DFT results

According to HSE06, a neutral V_Pd center (site 1 of 3) in orthorhombic Pd5RuGeSi2 (Amm2) (supercell size: 36 atoms) has a density of states within about 0.4 eV of the Fermi level of 0.336 states/eV per atom.